{"compound": "CaCuSi₂", "space_group": "P2₁/m", "method": "r²SCAN", "bulk modulus B0 [GPa]": 85}
{"compound": "Co₃Pd₅", "space_group": "Cmmm", "method": "r²SCAN+rVV10", "bulk modulus B0 [GPa]": 189}
{"compound": "HgZn₁₅Si₈O₄₀", "space_group": "P1", "method": "r²SCAN", "bulk modulus B0 [GPa]": 96}
{"compound": "MgHf(BO₃)₂", "space_group": "R3̄", "method": "r²SCAN+rVV10", "bulk modulus B0 [GPa]": 157}